{"formula": "BaMg6Ag3Au", "sg": "P-6m2", "xc": "vdW-DF3-opt1", "remark": "doubtful: it includes the strain energy of another functional's geometry", "energy of mixing from BaMg6Ag4 and BaMg6Au4 in the P-6m2 structure [meV/atom]": -14.27}